Calculated properties

- gas-phase dissociation AsMe2(tBu) → AsMe(tBu) + CH3: r2SCAN-D4//ωB97X-D3(BJ) (remark: not checked against measurements) bond dissociation energy at 0 K 2.52 eV
- gas-phase dissociation Ti(NMe2)3(OSiH3) → Ti(NMe2)3 + SiH3O: r2SCAN-D4//ωB97X-D3(BJ) (remark: not checked against measurements) bond dissociation energy at 0 K 5.38 eV
- the gas-phase dissociation Pt(MeCp)Me2(NH2) → Pt(MeCp)Me2 + NH2: PBE0-D3(BJ)//ωB97X-D3(BJ) (remark: not checked against measurements) bond dissociation energy at 0 K 2.07 eV
- gas-phase dissociation InF3(NHMe2) → InF3 + HNMe2: CCSD(T)//ωB97X-D3(BJ) (remark: not checked against measurements) bond dissociation energy at 0 K 1.72 eV
- the gas-phase dissociation LaCl2(OtBu) → LaCl2 + OtBu: ωB97M-V//ωB97X-D3(BJ) (remark: not checked against measurements) bond dissociation energy at 0 K 5.16 eV
- gas-phase dissociation Ni(OH)(dmap) → Ni(OH) + dmap, dmap: 1-dimethylamino-2-propoxo: PBE0-D3(BJ)//ωB97X-D3(BJ) (remark: not checked against measurements) bond dissociation energy at 0 K 4.32 eV
- gas-phase dissociation Nb(OMe)3 → Nb(OMe)2 + OCH3: CCSD(T)//ωB97X-D3(BJ) (remark: not checked against measurements) bond dissociation energy at 0 K 4.28 eV
- gas-phase dissociation Y(NHMe)3 → Y(NHMe)2 + NHMe: CCSD(T)//ωB97X-D3(BJ) (remark: not checked against measurements) bond dissociation energy at 0 K 3.82 eV
- gas-phase dissociation SbCl3(NHMe2) → SbCl3 + HNMe2: PBE0-D3(BJ)//ωB97X-D3(BJ) (remark: not checked against measurements) bond dissociation energy at 0 K 0.64 eV
- dissociation of bis(trimethylsilyl)amide from TeH(hmds) in the gas phase, hmds: bis(trimethylsilyl)amido: B2GP-PLYP-D3(BJ)//ωB97X-D3(BJ) (remark: not checked against measurements) bond dissociation energy at 0 K 2.41 eV
- the gas-phase dissociation Ti(NEt2)4 → Ti(NEt2)3 + NEt2: ωB97M-V//ωB97X-D3(BJ) (remark: not checked against measurements) bond dissociation energy at 0 K 3.19 eV